Task: estimate the DD-r²SCANH with spin-orbit coupling result for Mg2Cd3Se5 (space group Cmc21).
Answer: DD-r2SCANH minimum direct gap minus fundamental gap 0.00 eV

Task: estimate the DD-r²SCANH with spin-orbit coupling result for AgCuAl2O4 (space group P-6m2).
Answer: DD-r2SCANH minimum direct gap minus fundamental gap 1.10 eV

Q: What does DD-r²SCANH with spin-orbit coupling give for SrZn2O3 (space group Pnma)?
A: The DD-r2SCANH minimum direct gap minus fundamental gap is 0.00 eV.

Q: What does DD-r²SCANH with spin-orbit coupling give for Li2ZnSnS4 (space group Pc)?
A: The DD-r2SCANH minimum direct gap minus fundamental gap is 0.00 eV.

Task: estimate the DD-r²SCANH result for NdBrF2 (space group R-3m) (remark: 4f levels left out).
Answer: DD-r2SCANH minimum direct gap minus fundamental gap 0.00 eV

Q: What does DD-r²SCANH with spin-orbit coupling give for Hg3OCl4 (space group P213)?
A: The DD-r2SCANH minimum direct gap minus fundamental gap is 0.20 eV.

Task: estimate the DD-r²SCANH with spin-orbit coupling result for La2ZnPtO6 (space group P21/c).
Answer: DD-r2SCANH minimum direct gap minus fundamental gap 0.00 eV

Task: estimate the DD-r²SCANH with spin-orbit coupling result for CaSb2O4 (space group C2/m).
Answer: DD-r2SCANH minimum direct gap minus fundamental gap 0.37 eV

Task: estimate the DD-r²SCANH with spin-orbit coupling result for GaAlP2 (space group P-4m2).
Answer: DD-r2SCANH minimum direct gap minus fundamental gap 0.08 eV

Task: estimate the DD-r²SCANH with spin-orbit coupling result for CdZn2S3 (space group C2221).
Answer: DD-r2SCANH minimum direct gap minus fundamental gap 0.00 eV

Q: What does DD-r²SCANH with spin-orbit coupling give for RbNa3Li12Ge4O16 (space group I4/m)?
A: The DD-r2SCANH minimum direct gap minus fundamental gap is 0.07 eV.

Task: estimate the DD-r²SCANH result for BaEr2Te4 (space group Pnma) (remark: 4f levels left out).
Answer: DD-r2SCANH minimum direct gap minus fundamental gap 0.00 eV

Task: estimate the DD-r²SCANH with spin-orbit coupling result for Ga2Si2O7 (space group C2/m).
Answer: DD-r2SCANH minimum direct gap minus fundamental gap 0.00 eV

Task: estimate the DD-r²SCANH with spin-orbit coupling result for alpha-NaFeO2-type SrHfN2 (space group R-3m).
Answer: DD-r2SCANH minimum direct gap minus fundamental gap 0.62 eV

Task: estimate the DD-r²SCANH with spin-orbit coupling result for cubic pyrochlore cadmium niobate.
Answer: DD-r2SCANH minimum direct gap minus fundamental gap 0.41 eV

Q: What does DD-r²SCANH with spin-orbit coupling give for SrYCl5 (space group C2/c)?
A: The DD-r2SCANH minimum direct gap minus fundamental gap is 0.09 eV.

Q: What does DD-r²SCANH with spin-orbit coupling give for cadmium aluminum selenide (space group Fd-3m)?
A: The DD-r2SCANH minimum direct gap minus fundamental gap is 0.00 eV.

Task: estimate the DD-r²SCANH with spin-orbit coupling result for ZnAlSbTe (space group R3m).
Answer: DD-r2SCANH minimum direct gap minus fundamental gap 0.00 eV

Task: estimate the DD-r²SCANH result for β-triboron silicide.
Answer: DD-r2SCANH minimum direct gap minus fundamental gap 0.04 eV

Q: What does DD-r²SCANH with spin-orbit coupling give for Be2Si2AsP3 (space group C2)?
A: The DD-r2SCANH minimum direct gap minus fundamental gap is 0.13 eV.

Q: What does DD-r²SCANH with spin-orbit coupling give for natisite-type Na2TiGeO5?
A: The DD-r2SCANH minimum direct gap minus fundamental gap is 0.19 eV.

Q: What does DD-r²SCANH with spin-orbit coupling give for Cu2AlBSe4 (space group I-4)?
A: The DD-r2SCANH minimum direct gap minus fundamental gap is 0.00 eV.

Q: What does DD-r²SCANH with spin-orbit coupling give for ZnInAlO4 (space group Cmcm)?
A: The DD-r2SCANH minimum direct gap minus fundamental gap is 0.18 eV.

Q: What does DD-r²SCANH with spin-orbit coupling give for Sr3AlAs3 (space group Cmce)?
A: The DD-r2SCANH minimum direct gap minus fundamental gap is 0.00 eV.